gas-phase EI fragmentation pathway InCl<sub>2</sub>(PH<sub>3</sub>) + e⁻ → [InCl<sub>2</sub>]⁺ + PH<sub>3</sub> + 2e⁻ by B2GP-PLYP-D3(BJ)//ωB97X-D3(BJ) (remark: not checked against measurements) -> thermochemical threshold at 0 K 8.62 eV